Calculated properties

Crystal & Symmetry & System & Method & Remark & Result \\
\hline
In-N hydrolysis step in acidic wet etching of InN (modeled by the In(OH)₂(H₂O)-NH₂ cluster) with aqueous H₃O⁺ & - & with 3 extra water molecules treated explicitly, 1 mol L⁻¹ etchant, via hydrolysis & LC-ωPBE-D3(BJ)/SMD//B3LYP-D4 & this method missed its lab check; includes the metal's uptake of water; the metal may hold too few waters & free energy of the pre-reaction complex with respect to the isolated reactants at 25 °C -39.4 kJ mol⁻¹ \\
wurtzite aluminum nitride & - & substitutional Ni impurity at the Al site, charge -1, spin 1, about Cs symmetry, nucleus: Al with 4 N at 1.86 to 1.90 Å, 3.04 Å from the atom with the most spin & HSE06 & the isotropic part lacks core polarization & ²⁷Al Fermi contact coupling A_iso 3.00 MHz; ²⁷Al anisotropic hyperfine constant b (A∥ = a + 2b) 0.69 MHz \\
Nb & Im-3m & interstitial F, most stable site, F next to 6 Nb, F taken from HF with release of H2 & r2SCAN+rVV10 on rescaled r2SCAN geometries & not checked against measurements & solution energy without ZPE correction 0.41 eV; ZPE-corrected solution energy (ZPE from r2SCAN) 0.36 eV \\
free-standing 2H-WS₂ monolayer containing Ni_W beside V_S & - & - & rev-vdW-DF2 & not checked against measurements & formation energy when neutral (from fcc Ni, bcc W and α-S) 5.64 eV \\
amorphous In₂O₃ (a-In₂O₃) & - & O atom (bonded to 4 In at 2.10 to 2.53 Å), quenched, defect-free, sample ID 6 & HSE06 on r2SCAN geometries & such values missed their lab check; a learned potential made the glass & ¹⁷O quadrupolar coupling constant C_Q 1.31 MHz \\
a single Bi adatom at an A step (with a square microfacet) of Ru(0001) & - & - & RPBE & the same calculation in r2SCAN+rVV10 missed its lab check on metal adatoms & E_ads(step foot) relative to the gas-phase atom (negative = exothermic) -4.373 eV \\
bare m-ZrO₂(1̄11) surface & - & ordered monolayer of the phosphonic acid C11H23O3P (R-PO(OH)2 → RPO3H* + H*, R = undec-10-enyl, H* on a surface anion), 2.25 molecules/nm², 1 per cell & BEEF-vdW on rev-vdW-DF2 geometries & not checked against measurements; protons moved, so the layer isn't quite the equation's product & average reaction energy per adsorbate (uncoated surface and gas as reference, negative = favourable) -3.38 eV \\
Al/Ru-terminated RuAl(110) with one Al atom 2.1 Å below the surface replaced by Ir & - & - & rev-vdW-DF2 & - & height of Ir relative to the top atomic plane of the clean surface -2.00 Å; off-site relaxation distance of iridium 0.12 Å; shortest Ir–Ru distance 2.61 Å; shortest Ir–Al distance 2.87 Å; atoms-in-molecules (AIM) charge of iridium -0.52 e; maximum relaxation distance of any host atom 0.14 Å \\